Calculated properties

At the r2SCAN+rVV10 level, N2H4 adsorbed on chlorinated monoclinic HfO2(-111), with 2.3 terminal Cl and 6.9 bridging Cl per nm² (coverage 0.76 per nm², intact) shows a shortest N_ads–Hf_surf bond distance of 2.61 Å, a shortest N-H···Cl hydrogen bond length, from adsorbate H to acceptor Cl of 2.55 Å, a largest Δr(N–N) upon adsorption of 0.017 Å and a largest change in d(N–H) from the free to the adsorbed molecule of 0.009 Å.